Calculated properties

A Cl atom (in ClIn; bonded to In) of reacted InCl3 (split into ClIn (on Ru) and 2 × Cl (on Ru)) on pristine Ru(0001) (coverage 0.99 per nm²) was studied in RPBE ΔSCF on r2SCAN+rVV10 geometries (remark: not checked against measurements; other products may be lower; a charge-transfer final state, so the main line may lie higher), where its BE(Cl 2p3/2) + Φ(adsorbate-free surface) − BE(Cl 2p3/2, Cl bonded to In in InCl3 gas) equals -2.86 eV.
Within RPBE ΔSCF on r2SCAN+rVV10 geometries, a Cl atom (bonded to 3 Mo of the surface) of the adsorbed product of the step SiH2Cl2 → SiH2Cl* + Cl* on pristine Mo(110) (coverage 0.89 per nm²) (remark: not checked against measurements; the product may have lower forms) is found to have a BE(Cl 2p3/2) + Φ(adsorbate-free surface) − BE(Cl 2p3/2, Cl bonded to Si in SiH2Cl2 gas) of -2.52 eV.